Calculated properties

- Co21Ga2B6 (space group Fm-3m): r2SCAN atomic volume 9.7 A^3/atom
- BeHg3S2Te2 (space group R3m): PBEsol elastic stiffness constant C<sub>44</sub> 12.78 GPa, Poisson's ratio (Voigt–Reuss–Hill average) 0.361, longitudinal acoustic velocity (polycrystalline average) 3.192 km/s, polycrystalline transverse sound velocity 1.489 km/s, Debye temperature from elastic constants 167.3 K
- ordered GeS<sub>0.5</sub>Se<sub>0.5</sub> (space group R3m): LDA density of electronic states g(E) within roughly 0.2 eV on either side of the Fermi level 0.063 states/eV per atom, Hill shear modulus 19.81 GPa, VRH-averaged elastic modulus E 51.90 GPa, elastic stiffness constant C<sub>11</sub> 82.87 GPa, elastic stiffness constant C<sub>12</sub> 35.64 GPa, elastic stiffness constant C<sub>13</sub> 31.15 GPa
- tetracyanoethylene (space group P2<sub>1</sub>/c), biaxially strained by +0.8% in the (010) plane: r2SCAN+D3(BJ) (remark: doubtful) hole effective mass (harmonic mean over directions) 2.107 m0